[transition-state theory on rev-vdW-DF2//r2SCAN+rVV10 (no better than guessing on published processes)] clean molybdenum (110) versus OH-terminated amorphous TiO2 (4.1 OH/nm²), initial uptake of MoCl5 after the inhibitor 3-hexyne (100 Pa; a layer with a one-molecule gap in each cell wherever it stays), gas-phase precursor at a pressure of 10 Pa (remark: this method missed its lab check on sticking probabilities; first steps on ideal surfaces, not a film's selectivity; one patch of a glass that a learned potential made; this approach missed its lab check on selectivity; uptake on Mo(110) may be too high; uptake on TiO2 is rough): log10 of the relative uptake rate on Mo(110) versus TiO2 at 250 °C = 0.3
[GGA-PBEsol] TiO2 (anatase), (112) film, +0.5% epitaxial strain, C2/c phase, ideal anatase axes, a ≤ b (remark: the same calculation in PBEsol on the r2SCAN+rVV10 structure missed its lab check): electronic dielectric constant along a = 6.86, high-frequency relative permittivity ε∞ in the b direction = 6.86, optical permittivity ε∞ along c = 6.29
[r2SCAN ΔSCF on HSE06 geometries] amorphous SiO2 with an amorphous ZrO2 overlayer, Zr atom (bonded to 5 O at 1.98 to 2.16 Å; 0.9 Å into the amorphous ZrO2 from the interface) in a stack (remark: atoms' shifts narrowly missed their lab check; one small model of the interface): Zr 3d XPS peak shift towards higher binding energy from the average position inside the amorphous ZrO2 = 0.23 eV
[B2GP-PLYP-D3(BJ)//ωB97X-D3(BJ)] gas-phase dissociative electron attachment e⁻ + 1,3,5-C6H3F3 → C6H2F3 (SMILES Fc1[c]c(F)cc(F)c1) + H⁻, parent molecule: 1,3,5-trifluorobenzene (remark: not checked against measurements): thermochemical reaction threshold ΔE(0 K) = 4.55 eV